LiPb2InS4 (C2/m) | derived from perturbation theory for the dielectric response (r2SCAN) | largest principal refractive index: 3.13 | mean Born effective charge Z* of indium: 4.37 e
Y2BaS2F4 (I4mm, tetragonal) | optB86b-vdW | crystal density: 4.77 g cm⁻³